Task: estimate the LDA on PBEsol geometries result for amorphous Ti<sub>36</sub>Al<sub>24</sub>C<sub>40</sub> (a-Ti<sub>36</sub>Al<sub>24</sub>C<sub>40</sub>) (amorphized by a melt-quench cycle) (remark: some light atoms bonded to each other; not fully relaxed; a learned potential made the glass).
Answer: Fermi-level density of states 0.42 states/(eV atom)

Q: What does RPBE on rescaled r²SCAN geometries give for a free-standing wire, 0.79 nm across and running along [010], of Ru<sub>2</sub>Si (Pnma, no. 62) (15 atoms per unit cell, composition Ru<sub>10</sub>Si<sub>5</sub>) (remark: functionals differ widely on its moments)?
A: The electronic density of states at the Fermi energy, N(E<sub>F</sub>) is 0.735 states/(eV atom).

Q: What does r²SCAN on PBEsol geometries give for random substitution of ruthenium by titanium in Ru (P6<sub>3</sub>/mmc, no. 194) (N<sub>defects</sub>/N<sub>sites</sub> = 6.2/100)?
A: The electronic density of states at the Fermi energy, N(E<sub>F</sub>) is 0.79 states/(eV atom).

Task: estimate the r²SCAN on PBEsol geometries result for amorphous Ru<sub>36</sub>Al<sub>54</sub>C<sub>10</sub> (a-Ru<sub>36</sub>Al<sub>54</sub>C<sub>10</sub>) (amorphized by a melt-quench cycle) (remark: some light atoms bonded to each other; not fully relaxed; a learned potential made the glass).
Answer: Fermi-level density of states 0.32 states/(eV atom)